Simulation summary

1. indium aluminum phosphide InAl3P4 (space group No. 215), lithium replacing aluminum (Li_Al), ordered phase of the alloy: HSE06 E_ZPL (electron capture, initial charge -1) 1.58 eV, Franck-Condon shift dFC for capture of an electron by a center of charge -1 0.32 eV, avg. phonon energy (e⁻ capture at q = -1) 37 meV, S (Huang–Rhys, lower bound) for e⁻ capture at q = -1 8.8, classical electron capture barrier ΔEb (initial charge -1) 1.24 eV, PL peak position for radiative electron capture by the -1 charge state 1.26 eV
2. a free-standing (-111) film of 6 cation layers cut from monoclinic (P21/c) ZrO2, with 2 H2O taken up on each face, doped with 2 Y for Zr and 1 O vacancy per 44 Å² cell, dopants in the outermost cation layer: PBEsol on r2SCAN+rVV10 geometries (remark: not checked against measurements; sensitive to the arrangement of H) doping-induced change in the vacuum level difference (dopant-side surface minus opposite surface) -1.40 eV
3. rutile GeO2 (P42/mnm) doped with Hf on 6.25% of the Ge sites (2.2×10²¹ cm⁻³), periodic dopants in the neutral charge state, lattice vectors of the r2SCAN-relaxed undoped host, spin-orbit effects omitted: LAK on r2SCAN geometries (remark: not checked against measurements) mean energy of the second-lowest Hf d level in the conduction band above the valence band edge 6.43 eV, bottom of the second-lowest Hf d level in the conduction band above the valence band edge 5.59 eV, highest energy of the second Hf d-like level from the bottom in the conduction band above the top of the valence band 7.23 eV, occupation of the second-lowest Hf d level in the conduction band 0.0 %, localisation on Hf of the next-to-lowest Hf d level in the conduction band 52 %
4. alpha-quartz SiO2, boron-sodium pair (B_Si–Na_i), charge +1, spin 1/2, about C1 symmetry, nucleus: Na with 6 O at 2.20 to 2.62 Å, part of the defect, 2.26 Å from the atom with the most spin: HSE06 (remark: not fully relaxed; the isotropic part lacks core polarization) principal component of the sodium-23 hyperfine interaction closest to zero -2.86 MHz, principal component of the sodium-23 hyperfine interaction with the second-largest magnitude -5.46 MHz, ²³Na HFC principal value Ai (largest in magnitude) -6.09 MHz
5. the aqueous cleavage of the Si-C bond of SiF3-CH3 (a cluster model of a low-k organosilicate) by F⁻, 6 further explicit waters, etchant at 1 mol/L, associative path: ωB97M-V/C-PCM//B3LYP-D4 (remark: this method missed its lab check; in ωB97M-V/SMD it lies below a neighboring minimum, so is no barrier from that side; the vibrations don't confirm a saddle) ΔG‡(TS2) with respect to the separated reactants for Si–O bond formation at 25 °C 10.0 kJ mol⁻¹
6. TiN(111), with a full layer of O in the places of the next N, one impact of a neutral 25 eV Ar atom, normal incidence, impact parameter 0.46 Å to O (0.9 Å above the top) and 1.34 Å to Ti (at the top), slab at 0 K, at the instant of peak force on the projectile: RPBE on r2SCAN geometries (remark: not checked against measurements; one trajectory, not a mean) potential energy with respect to the substrate at rest and the projectile at infinite separation 10.33 eV
7. gaseous Mo(C6H6)(CO), name: (benzene)(carbonyl)molybdenum: binary-encounter-Bethe (BEB) theory on G0W0 levels//ωB97X-D3(BJ) (remark: not checked against measurements) Maxwellian electron-impact ionization rate coefficient at Te = 2 eV 2.9e-15 m³/s, Maxwellian electron-impact ionization rate coefficient at Te = 3 eV 1.3e-14 m³/s, Maxwellian electron-impact ionization rate coefficient at Te = 5 eV 5.7e-14 m³/s, Maxwellian electron-impact ionization rate coefficient at Te = 10 eV 2.2e-13 m³/s
8. amorphous In-Zn mixed oxide with a molar In-to-Zn ratio of 2:1, O atom (neighbours In at 2.05 Å (which has 6 O), In at 2.09 Å (5 O), In at 2.13 Å (6 O), In at 2.45 Å (6 O)), melt-quench model no. 3, without defects, 1 eV smearing, energy calibration from the experimental ZnO peak position: r2SCAN with half a core hole (remark: such values missed their lab check; a learned potential made the glass) E_onset (O K-edge, σ = 0.25 Mb) 531.58 eV, center of gravity of the O K-edge absorption from 528 to 548 eV 538.69 eV, 1st peak energy in O K-XANES (of 4 peaks) 533.6 eV, hν at the 2nd of 4 O K-edge absorption maxima 537.0 eV, E_peak (O K-edge absorption, peak 3 of 4) 539.2 eV, O K-edge XAS peak position (4th of 4 peaks) 543.7 eV
9. non-crystalline Ga2O3, Ga atom (with a share of the trapped electrons; neighbours O at 1.91, 1.93 and 1.95 Å; nearest metal Ga at 2.45 Å; 1.14 Å from the defect) at an O vacancy with one H 2.5 Å away (charge -1; as H on metal; the missing O was bonded to 3 Ga; the metals nearest to the vacant site are Ga at 1.1 Å, Ga at 1.6 Å, Ga at 2.5 Å, Ga at 3.1 Å and Ga at 3.4 Å): HSE06 on r2SCAN geometries (remark: such values missed their lab check; a learned potential made the glass; metals trap two of the electrons) ⁷¹Ga quadrupolar coupling constant C_Q -16.4 MHz, electric field gradient asymmetry parameter 0.62
10. single C atom adsorbed on clean RuAl(110): rev-vdW-DF2 (remark: the same calculation in r2SCAN+rVV10 missed its lab check on barriers) hopping barrier along the easiest diffusion direction 1.650 eV
11. amorphous Ga-Zn oxide (Ga:Zn = 1:1), Zn atom (neighbours O at 1.93, 1.97, 2.23 and 2.35 Å; H at 1.66 Å; nearest metal Ga at 2.76 Å; 1.66 Å from the defect) at interstitial H (charge -1; as H on metal; nearest metals Zn at 1.7 Å, Ga at 1.8 Å, Zn at 2.6 Å, Ga at 2.7 Å and Zn at 2.7 Å): r2SCAN (remark: not checked against measurements; a learned potential made the glass; usually not the lowest form at this charge; without the cell's charged background, about 0.2 eV higher per unit of positive charge; with the core hole its sign may differ) Zn 1s XPS binding energy shift (initial-state approximation) referenced to the mean of all Zn sites in the defect-free film 0.24 eV, Zn 1s BE shift (initial state only, same atom, defective minus pristine) 0.07 eV
12. amorphous In-Ga oxide (In:Ga = 1:2), O atom (bonded to 1 In and 2 Ga; 3.62 Å from the defect) at an O vacancy (charge 0; the missing O was bonded to 3 Ga; nearest metals Ga at 1.5 Å, Ga at 1.6 Å, Ga at 2.6 Å, In at 3.1 Å and Ga at 3.4 Å): r2SCAN (remark: not checked against measurements; a learned potential made the glass; with the core hole its sign may differ) O 1s XPS binding energy shift (initial-state approximation) referenced to the mean of all O sites in the defect-free film 0.17 eV, O 1s BE shift (initial state only, same atom, defective minus pristine) -0.12 eV
13. gas-phase dissociative electron attachment e⁻ + CoCp(C4H6) → CoCp⁻ + 1,3-C4H6, ligand: butadiene: B2GP-PLYP-D3(BJ)//ωB97X-D3(BJ) (remark: not checked against measurements; a structure keeps a stray imaginary mode) 0 K thermochemical limit for the reaction 2.57 eV
14. a Si vacancy near the interface of Si4O5N2 on Si(001), 2.1 Å into the Si from interface 1, at a site bonded to 4 Si: TASK (remark: one site in one model; a nearby site is lower; a lower state of another sort isn't counted; a broken-symmetry spin state; the same calculation in HSE06 missed its lab check) defect effective U parameter centered on charge state +1 0.66 eV, defect effective U parameter centered on charge state 0 0.46 eV, defect effective U parameter centered on charge state -1 0.74 eV
15. tantalum silicide Ta2Si (space group No. 140), isolated [100] wire in vacuum, 0.45 nm in diameter,, 6-atom Ta4Si2 repeat unit: PBEsol on rescaled r2SCAN geometries (remark: not checked against measurements) energy per atom relative to the bulk crystal at 0 K 2.612 eV per atom, excess energy per unit nominal surface area at 0 K 2.93 J m-2
16. the gas-phase protolysis MoO2Br2 + CH3SH → MoO2(CH3S)Br + HBr: ωB97X-D3(BJ) r(Mo–S) for the bond formed in the first product 2.28 angstrom, Mayer bond order of the first product's new molybdenum–sulfur bond 1.19, Hirshfeld charge q(Mo) in the first product 0.80 e, H-Br distance (new bond, second product) 1.42 angstrom, Mayer bond order of the new H-Br bond in the second product 0.99
17. clean Mo(100) surface after addition of 2.5 S/nm², recoil ejection of Mo from the surface, single MD trajectory, 7.046 eV outward normal recoil of Mo (9 Mo-Mo, 1 Mo-S surface bonds, depth 0.98 Å below the top atom), cell area 0.79 nm², 0 K: r2SCAN molecular dynamics force on Mo at 15.13 fs (positive back toward the surface) 3.59 eV/Å, force on Mo at 31.7 fs (positive back toward the surface) 2.63 eV/Å, force on Mo at 47.5 fs (positive back toward the surface) 2.25 eV/Å, force on Mo at 69.68 fs (positive back toward the surface) 1.78 eV/Å, force on Mo at 95.03 fs (positive back toward the surface) 1.31 eV/Å, force on Mo at 124.76 fs (positive back toward the surface) 0.85 eV/Å
18. aqueous conversion of [Co(C4H5NO4)(H2O)3] (octahedral, quartet, ligand bound by 1 amine N and 2 carboxyl O) to [Co(C4H5NO4)(H2O)4] (octahedral, quartet, ligand bound by 1 amine N and 1 carboxyl O), balanced by liquid water; ligand, in any protonation state: L-aspartate: ωB97M-V/SMD//B3LYP-D4 with 12 explicit outer waters and a learned potential's vibrations (remark: not checked against measurements; unsure by about 10 kJ/mol) ΔG° at 25 °C 35.0 kJ mol⁻¹
19. Hf(CH3O)(MeCp)2(CH3)(NH3) adsorbed on Hf/N-terminated HfN(100): optB88-vdW//rev-vdW-DF2 (remark: the same calculation in rev-vdW-DF2 missed its lab check) formation energy referenced to solid Hf and gas-phase CH4, H2O, NH3 and H2 7.56 eV
20. fluorinated monoclinic HfO2(-111), with 18.3 F per nm², one impact of a neutral 75 eV Ar atom, incident along the normal, aimed at a point 0.1 Å from the highest atom, which is F, on a line that passes 0.08 Å from F 1.8 Å above the top and 0.69 Å from Hf at the top, slab at 0 K, at the moment of the greatest force on the projectile: PBEsol on r2SCAN geometries (remark: not checked against measurements; one trajectory, not a mean) potential energy with respect to the substrate at rest and the projectile at infinite separation 31.25 eV
21. zinc-blende GaP (space group F-43m), interstitial B: HSE06 (remark: a charge may not be stable; a lower state may be missing; this method missed its lab check) (3+/+) CTL above the VBM 0.06 eV, (3+/+) CTL below the CBM 2.20 eV
22. bare InP(110), etch step XeF2(g) → 2 F (each on 1 In) + Xe (near the surface, with no covalent bond to it) (XeF2 breaking its Xe-F bond), 1.47 nm² cell: rev-vdW-DF2//r2SCAN+rVV10 (remark: not checked against measurements) initial-state adsorption energy E_ads (negative values indicate binding) -0.59 eV, ΔE_rxn (separated reactants → product) -3.28 eV
23. Al (space group No. 225), Ar–vacancy complex, Ar coordinated by 12 Al, vacancy formation energy included, referenced to Ar gas: r2SCAN+rVV10 on rescaled r2SCAN geometries (remark: not checked against measurements) solution energy E_sol excluding zero-point energy 5.27 eV, ZPE-corrected solution energy (ZPE from r2SCAN) 5.31 eV
24. amorphous Ga-Zn mixed oxide with a molar Ga-to-Zn ratio of 1:2, Ga atom (neighbours O at 1.79, 1.82 and 1.86 Å; H at 1.68 Å; nearest metal Zn at 3.17 Å; 1.68 Å from the defect) at an O vacancy holding one H (charge +1; as H on metal; the missing O was bonded to 1 Ga and 2 Zn; nearest metals Ga at 1.8 Å, Zn at 1.9 Å, Zn at 2.4 Å, Zn at 3.3 Å and Zn at 3.4 Å): HSE06 ΔSCF on r2SCAN geometries (remark: not checked against measurements; a learned potential made the glass; without the cell's charged background, about 0.2 eV higher per unit of positive charge) Ga 2p XPS binding energy shift vs. the mean over Ga atoms in the defect-free film -0.12 eV